{"formula": "2-atom Mo nucleus on H-terminated Si(110) (1 H per top Si)", "case": "lowest form found, including any reaction with the surface", "xc": "rev-vdW-DF2", "remark": "the same calculation in r2SCAN+rVV10 missed its lab check; it reacts with the surface, and a lower structure may well be missing", "binding energy per atom relative to isolated adatoms (positive = bound) [eV]": 0.41, "formation energy per atom relative to the bulk metal [eV]": 2.66, "cohesive energy per atom of the adsorbed cluster, including its bonding to the surface, vs. free atoms (positive = bound) [eV]": 4.10}
{"formula": "Ir_5/β-Mo2N(001) (bare surface)", "case": "lowest form found, unreacted with the surface", "xc": "DFT (PBEsol)", "remark": "the same calculation in r2SCAN+rVV10 missed its lab check; rests on an intact structure that is metastable against reacting with the surface", "binding energy per atom relative to isolated adatoms (positive = bound) [eV]": 0.21, "ΔE for detaching one adatom to infinite separation on the surface [eV]": 0.47, "formation energy per atom relative to the bulk metal [eV]": 0.95, "cohesive energy per atom of the adsorbed cluster, including its bonding to the surface, vs. free atoms (positive = bound) [eV]": 7.42, "fragmentation energy into adsorbed clusters of 3 and 2 atoms [eV]": 1.68}
{"formula": "cluster of 5 gold atoms on an octahedrally coordinated (1T) HfS2 monolayer", "case": "lowest form found, unreacted with the surface", "xc": "rev-vdW-DF2", "remark": "the same calculation in r2SCAN+rVV10 missed its lab check; rests on an intact structure that is metastable against reacting with the surface", "binding energy per atom relative to isolated adatoms (positive = bound) [eV]": 1.08, "ΔE for detaching one adatom to infinite separation on the surface [eV]": 1.53}
{"formula": "Bi_2/h-BN monolayer", "case": "lowest form found, unreacted with the surface", "xc": "r2SCAN+rVV10", "remark": "this method missed its lab check", "binding energy per atom relative to isolated adatoms (positive = bound) [eV]": 1.11, "ΔE for detaching one adatom to infinite separation on the surface [eV]": 2.23, "cohesive energy per atom of the adsorbed cluster, including its bonding to the surface, vs. free atoms (positive = bound) [eV]": 1.29}
{"formula": "a 2-atom Ru cluster on β-Si3N4(10-10) with 4.5 NH2 and 4.5 NH per nm²", "case": "lowest form found, unreacted with the surface", "xc": "DFT (PBEsol)", "remark": "the same calculation in r2SCAN+rVV10 missed its lab check; may include a change of the surface itself; a lower flat form between the capping groups may have been missed; rests on an intact structure that is metastable against reacting with the surface", "binding energy per atom relative to isolated adatoms (positive = bound) [eV]": 0.44, "ΔE for detaching one adatom to infinite separation on the surface [eV]": 0.89}
{"formula": "Pt_4 cluster on the clean wurtzite ZnO(10-10) surface", "case": "lowest form found, unreacted with the surface", "xc": "HSE06+D3(BJ)//r2SCAN+rVV10", "remark": "the same calculation in r2SCAN+rVV10 missed its lab check; rests on an intact structure that is metastable against reacting with the surface", "binding energy per atom relative to isolated adatoms (positive = bound) [eV]": 1.11, "cohesive energy per atom of the adsorbed cluster, including its bonding to the surface, vs. free atoms (positive = bound) [eV]": 3.88, "fragmentation energy into adsorbed clusters of 2 and 2 atoms [eV]": 2.42}
{"formula": "Pt_2 on clean α-Al2O3(0001)", "case": "lowest form found, unreacted with the surface", "xc": "DFT (PBEsol)", "remark": "the same calculation in r2SCAN+rVV10 missed its lab check; the flat form isn't level", "binding energy per atom relative to isolated adatoms (positive = bound) [eV]": 1.01, "ΔE for detaching one adatom to infinite separation on the surface [eV]": 2.03, "formation energy per atom relative to the bulk metal [eV]": 2.87}
{"formula": "4-atom magnesium cluster on the (110) surface of tungsten", "case": "lowest form found, unreacted with the surface", "xc": "DFT (PBEsol)", "remark": "the same calculation in r2SCAN+rVV10 missed its lab check", "binding energy per atom relative to isolated adatoms (positive = bound) [eV]": 0.06, "formation energy per atom relative to the bulk metal [eV]": -0.62, "cohesive energy per atom of the adsorbed cluster, including its bonding to the surface, vs. free atoms (positive = bound) [eV]": 2.34, "fragmentation energy into adsorbed clusters of 2 and 2 atoms [eV]": 0.16}
{"formula": "monolayer WS2 with an adsorbed Ti_3 cluster", "case": "lowest form found, unreacted with the surface", "xc": "DFT (PBEsol)", "remark": "the same calculation in r2SCAN+rVV10 missed its lab check; rests on an intact structure that is metastable against reacting with the surface; a cluster reacted with the surface in this method", "binding energy per atom relative to isolated adatoms (positive = bound) [eV]": 1.71, "ΔE for detaching one adatom to infinite separation on the surface [eV]": 3.49, "formation energy per atom relative to the bulk metal [eV]": 1.60, "cohesive energy per atom of the adsorbed cluster, including its bonding to the surface, vs. free atoms (positive = bound) [eV]": 4.22}
{"formula": "monolayer WSe2 with an adsorbed Nb_3 cluster", "case": "lowest form found, unreacted with the surface", "xc": "r2SCAN+rVV10", "remark": "this method missed its lab check", "binding energy per atom relative to isolated adatoms (positive = bound) [eV]": 1.73, "ΔE for detaching one adatom to infinite separation on the surface [eV]": 3.20, "formation energy per atom relative to the bulk metal [eV]": 3.35, "cohesive energy per atom of the adsorbed cluster, including its bonding to the surface, vs. free atoms (positive = bound) [eV]": 3.41}
{"formula": "2-atom indium cluster on the (0001) surface of ruthenium", "case": "lowest form found, unreacted with the surface", "xc": "DFT (PBEsol)", "remark": "the same calculation in r2SCAN+rVV10 missed its lab check", "binding energy per atom relative to isolated adatoms (positive = bound) [eV]": 0.03, "ΔE for detaching one adatom to infinite separation on the surface [eV]": 0.07, "cohesive energy per atom of the adsorbed cluster, including its bonding to the surface, vs. free atoms (positive = bound) [eV]": 3.55}
{"formula": "6-atom Mo cluster on the bare TiC(100) surface", "case": "lowest form found, unreacted with the surface", "xc": "RPBE", "remark": "the same calculation in r2SCAN+rVV10 missed its lab check", "binding energy per atom relative to isolated adatoms (positive = bound) [eV]": 1.16, "ΔE for detaching one adatom to infinite separation on the surface [eV]": 1.62, "formation energy per atom relative to the bulk metal [eV]": 1.33, "cohesive energy per atom of the adsorbed cluster, including its bonding to the surface, vs. free atoms (positive = bound) [eV]": 4.32, "fragmentation energy into adsorbed clusters of 4 and 2 atoms [eV]": 1.53}
{"formula": "2-atom ruthenium cluster on the (100) surface of copper", "case": "lowest form found, unreacted with the surface", "xc": "DFT (PBEsol)", "remark": "the same calculation in r2SCAN+rVV10 missed its lab check", "binding energy per atom relative to isolated adatoms (positive = bound) [eV]": 0.81, "ΔE for detaching one adatom to infinite separation on the surface [eV]": 1.61, "formation energy per atom relative to the bulk metal [eV]": 2.44, "cohesive energy per atom of the adsorbed cluster, including its bonding to the surface, vs. free atoms (positive = bound) [eV]": 5.33}
{"formula": "Mo_2 adsorbed on pristine rutile TiO2(110)", "case": "lowest form found, unreacted with the surface", "xc": "r2SCAN+rVV10", "remark": "this method missed its lab check; depends on the slab's thickness", "binding energy per atom relative to isolated adatoms (positive = bound) [eV]": 0.75, "ΔE for detaching one adatom to infinite separation on the surface [eV]": 1.49, "formation energy per atom relative to the bulk metal [eV]": 2.81, "cohesive energy per atom of the adsorbed cluster, including its bonding to the surface, vs. free atoms (positive = bound) [eV]": 3.17}
{"formula": "6-atom antimony cluster on the (0001) surface of titanium", "case": "lowest form found, unreacted with the surface", "xc": "RPBE", "remark": "the same calculation in r2SCAN+rVV10 missed its lab check; a larger cell may hold a lower, longer shape; the slab's magnetism may be an artefact; a cluster changed between flat and heaped in this method", "binding energy per atom relative to isolated adatoms (positive = bound) [eV]": -0.12, "cohesive energy per atom of the adsorbed cluster, including its bonding to the surface, vs. free atoms (positive = bound) [eV]": 3.84, "fragmentation energy into adsorbed clusters of 4 and 2 atoms [eV]": -0.24, "fragmentation energy into adsorbed clusters of 3 and 3 atoms [eV]": -0.32}
{"formula": "a 2-atom Mn cluster on graphene", "case": "lowest form found, unreacted with the surface", "xc": "r2SCAN+rVV10", "remark": "this method missed its lab check", "binding energy per atom relative to isolated adatoms (positive = bound) [eV]": 0.38, "ΔE for detaching one adatom to infinite separation on the surface [eV]": 0.76, "cohesive energy per atom of the adsorbed cluster, including its bonding to the surface, vs. free atoms (positive = bound) [eV]": 0.78}